Calculated properties

amorphous InGaZnO4, O atom (bonded to 1 Ga and 3 Zn; 3.55 Å from the defect) at an O vacancy (charge 0; the missing O was bonded to 1 In, 1 Ga and 1 Zn; nearest metals In at 1.6 Å, Ga at 1.6 Å, Zn at 2.7 Å, Zn at 3.1 Å and Ga at 3.4 Å) by LAK on r2SCAN geometries (remark: such values missed their lab check; a learned potential made the glass) → quadrupole coupling C_Q of ¹⁷O 1.44 MHz